Simulation summary

With r2SCAN on HSE06 geometries, we obtain for vanadium (V, which isn't a vacancy) on Ti's site in rutile TiO2 (space group P42/mnm) (charge -1, spin 1, about D2h symmetry, nucleus: Ti with 6 O at 1.93 to 2.00 Å, 3.57 Å from the atom with the most spin, mean of 4 alike) (remark: hardly checked against measurements for such a metal; in a test radical the isotropic part was over 25% off the all-electron value) an A_iso(⁴⁷Ti) of -0.49 MHz and a ⁴⁷Ti anisotropic hyperfine coupling b (A∥ = a + 2b) of -0.18 MHz.